compound & system & method & remark & result \\
\hline
amorphous SiO2 with a surface OH density of 4.1 nm⁻² & etch step (*O)3SiF + HCl(g) + NH3(g) → (*O)2SiClF + *OH + NH3(g) (HCl breaking the Si-O back bond, with NH3 as the proton's relay), at the Si that starts bonded to F at 1.58, O at 1.60, O at 1.61 and O at 1.63 Å, whose 1.63 Å bond breaks, 1.45 nm² cell & transition-state theory on HSE06-D3(BJ)//r²SCAN+rVV10 & r2SCAN+rVV10 missed its lab check on barriers; a higher saddle may lie on the way; a proton is already shared or passed in the adsorbed state; one patch of a glass that a learned potential made; one site of one small amorphous model; the reference surface relaxed to a lower form; the saddle covers only a later part of the step; the surface is metastable, as it has a lower form & decadic logarithm of the barrier-crossing rate constant in s⁻¹ from the adsorbed state at 25 °C -11.6; decadic logarithm of the barrier-crossing rate constant in s⁻¹ from the adsorbed state at 250 °C -1.2; decadic logarithm of the barrier-crossing rate constant in s⁻¹ from the adsorbed state at 600 °C 4.4 \\
clean Ge(111)-(2×2) with adatoms & reaction P(SiH3)3(g) → P(SiH3)2* + SiH3* (dissociative adsorption; P(SiH3)2 goes to the Ge adatom and SiH3 to the Ge rest atom) at an adatom and the nearest rest atom (bare Ge and bare Ge), 1.66 nm² cell & transition-state theory on rev-vdW-DF2//r²SCAN+rVV10 & r2SCAN+rVV10 missed its lab check on barriers & log k (base 10, s⁻¹) referenced to the adsorbed state, T = 300 °C 9.3; log k (base 10, s⁻¹) referenced to the adsorbed state, T = 400 °C 9.7; log k (base 10, s⁻¹) referenced to the adsorbed state, T = 500 °C 10.0 \\
Si(001)-(2×1) with all other surface sites capped by H & reaction Si(SiH3)4(g) → Si(SiH3)3* + SiH3* (dissociative adsorption) at neighbouring atoms of two dimers in one row (bare Si and bare Si), 2.36 nm² cell & transition-state theory on HSE06-D3(BJ)//r²SCAN+rVV10 & r2SCAN+rVV10 missed its lab check on barriers; a lower path may exist & log k (base 10, s⁻¹) referenced to the adsorbed state, T = 400 °C 8.8; log k (base 10, s⁻¹) referenced to the adsorbed state, T = 600 °C 9.7; log k (base 10, s⁻¹) referenced to the adsorbed state, T = 800 °C 10.2; log k (base 10, s⁻¹) referenced to the adsorbed state, T = 1000 °C 10.6 \\